We ran HSE06 ΔSCF on r2SCAN+rVV10 geometries on a surface Zn atom (bonded to 3 F and O, and to Cl of the adsorbate; 1.4 Å below the adsorbate-free surface's top heavy atom) beside intact adsorbed HfCl4 on wurtzite ZnO(10-10) fluorinated to 11.9 F/nm² (adsorbed at a surface density of 0.75 × 10¹⁴ per cm²) (remark: its lab check passed, but had no case like this; the surface is metastable, as it has a lower form; at best metastable, as a reacted form is lower; a bond of the surface opens) and found that its ΔBE(Zn 2p3/2) vs. the substrate peak is 0.47 eV.